Calculated properties

[DFT (r2SCAN)] Ba7Ir12B12 in R-3m: DOS at E_F with SOC = 0.26 per eV per atom